At the PET-MAD-S 1.6 (machine-learned potential) level, Ge₂HfSi₆Ti₂Zr [C2] shows a bulk modulus B of 121 GPa.

According to DFT-PBEsol, GeSiW [Fdd2] has a longitudinal acoustic velocity (polycrystalline average) of 5.557 km s⁻¹, a transverse sound velocity v_t of the polycrystalline aggregate of 3.015 km s⁻¹ and a Debye temperature from elastic constants of 414.3 K.